Simulation summary

compound	system	theory	remark	V(top vacuum) − V(bottom vacuum) [V]
monolayer H-MoTe₂ on a polar CuGaP₂Se₆ monolayer	√3×√3 on 1×1 cells, rotated by 30°, the polar layer strained to fit, the polar layer's dipole towards H-MoTe2, which lies on its side with the Cu	rev-vdW-DF2	not checked against measurements; the polarity is only the starting one, as the polar layer doesn't keep both	-0.042